Computed values

When conduction electrons in AgAlSeS (No. 24) is calculated with r2SCAN + spin-orbit coupling, the (PF/τ)_max (300 K) is 1.9 ×10¹⁰ W/(m K² s), the (PF/τ)_max (600 K) is 5.1 ×10¹⁰ W/(m K² s) and the (PF/τ)_max (900 K) is 9.1 ×10¹⁰ W/(m K² s). We ran r2SCAN meta-GGA on GeNb3S6 (P63/mcm) and found that its √⟨u²⟩ per Cartesian component for Ge at 0 K is 0.058 Å, its √⟨u²⟩ per Cartesian component for Nb at 0 K is 0.034 Å and its √⟨u²⟩ per Cartesian component for S at 0 K is 0.046 Å.